Computed values

the aqueous cleavage of the Ge-O bond of GeH(GeH3)2-OH (a cluster model of germanium) by HF with H3O⁺, 3 further explicit waters, etchant at 1 mol/L, its parts already together, associative path / LC-ωPBE-D3(BJ)/SMD//B3LYP-D4 (remark: this method missed its lab check; a structure keeps a stray imaginary mode) / Gibbs free energy difference ΔG at 25 °C of transition state 1 (Ge-F formation accompanied by H transfer) with respect to the sum of the isolated reactants 12.2 kJ/mol